Compound, Space group, Case, Functional, Remark, Result
α-Al2O3, R-3c, "F on O's site next to F on O's site, charge +1, spin 1/2, about C2 symmetry, nucleus: O with 4 Al at 1.86 to 2.03 Å, 1.86 Å from the atom with the most spin, mean of 2 alike", DD-PBE0 on HSE06 geometries, this charge is never the stable one, ¹⁷O hyperfine coupling (A_xx + A_yy + A_zz)/3 -62.9 MHz; uniaxial hyperfine constant b of the oxygen-17 nucleus (A∥ = a + 2b) -4.28 MHz; nuclear quadrupole coupling constant of ¹⁷O 2.72 MHz; net spin within the atom's Voronoi cell 0.036 electrons
monoclinic HfO₂, "P2₁/c, monoclinic", "interstitial copper atom next to substitutional carbon on the oxygen site, charge 0, spin 1/2, on the O site with 4 Hf at a mean 2.20 Å, about C1 symmetry, nucleus: O with 3 Hf at 2.05 to 2.14 Å, 2.9 Å from the atom with the most spin", DD-PBE0 on HSE06 geometries, -, ¹⁷O hyperfine coupling (A_xx + A_yy + A_zz)/3 -8.45 MHz; uniaxial hyperfine constant b of the oxygen-17 nucleus (A∥ = a + 2b) -4.08 MHz; nuclear quadrupole coupling constant of ¹⁷O 0.78 MHz; net spin within the atom's Voronoi cell 0.027 electrons
HfZrO₄, "Pc, monoclinic", "substitutional carbon on the oxygen site next to substitutional carbon on the oxygen site, polar orthorhombic phase, Hf and Zr in alternate (001) planes, charge -1, spin 1/2, on the O site with 2 Hf and 2 Zr at a mean 2.19 Å and the O site with 2 Hf and 2 Zr at a mean 2.19 Å, about C1 symmetry, nucleus: O with 2 Hf at 2.12 to 2.23 Å and 2 Zr at 2.17 to 2.24 Å, 2.85 Å from the atom with the most spin", PBEsol on HSE06 geometries, this charge is never the stable one, ¹⁷O hyperfine coupling (A_xx + A_yy + A_zz)/3 -5.31 MHz; uniaxial hyperfine constant b of the oxygen-17 nucleus (A∥ = a + 2b) -1.54 MHz; nuclear quadrupole coupling constant of ¹⁷O -1.28 MHz; net spin within the atom's Voronoi cell 0.012 electrons
baddeleyite (ZrO₂), -, "substitutional technetium on the zirconium site, charge +2, spin 1/2, about C1 symmetry, nucleus: O with 1 Tc at 1.86 Å and 2 Zr at 2.26 to 2.29 Å, 1.86 Å from the atom with the most spin", r²SCAN on HSE06 geometries, in a test radical the isotropic part was over 25% off the all-electron value, ¹⁷O hyperfine coupling (A_xx + A_yy + A_zz)/3 -6.17 MHz; uniaxial hyperfine constant b of the oxygen-17 nucleus (A∥ = a + 2b) -12.6 MHz
beta-Ga₂O₃, -, "substitutional zinc on the gallium site next to substitutional aluminum on the gallium site, charge +1, spin 1, on the Ga site with 4 O at a mean 1.84 Å and the Ga site with 6 O at a mean 2.00 Å, about C1 symmetry, nucleus: O with 2 Ga at 1.91 to 2.02 Å and 1 Zn at 2.00 Å, 3.13 Å from the atom with the most spin", PBEsol on HSE06 geometries, -, ¹⁷O hyperfine coupling (A_xx + A_yy + A_zz)/3 -19.3 MHz; uniaxial hyperfine constant b of the oxygen-17 nucleus (A∥ = a + 2b) -40.2 MHz; nuclear quadrupole coupling constant of ¹⁷O -4.97 MHz; net spin within the atom's Voronoi cell 0.520 electrons